First-principles data

[HSE06 hybrid DFT] rutile SnO₂ (space group P4₂/mnm, No. 136), defect pair of a N-on-O substitution and a Sb-on-Sn substitution, charge +1, spin 1/2, about Cs symmetry, nucleus: Sb with 5 O at 1.98 to 2.01 Å and 1 N at 2.07 Å, part of the defect, 2.07 Å from the atom with the most spin (remark: the isotropic part lacks core polarization): ¹²¹Sb isotropic hyperfine parameter a = -246 MHz, axial component (A∥ − A_iso)/2 of the antimony-121 hyperfine tensor = -9.45 MHz
[PBEsol on HSE06 geometries] Si, defect pair of substitutional S and substitutional Sb, charge 0, spin 1/2, about C3v symmetry, nucleus: Sb with 3 Si at 2.54 Å, part of the defect, 3.87 Å from the atom with the most spin (remark: the cell is far too small for this state; rough, as it's sensitive to the k-mesh; the isotropic part lacks core polarization; in a test radical the isotropic part was over 25% off the all-electron value): ¹²¹Sb isotropic hyperfine parameter a = 291 MHz, axial component (A∥ − A_iso)/2 of the antimony-121 hyperfine tensor = 1.35 MHz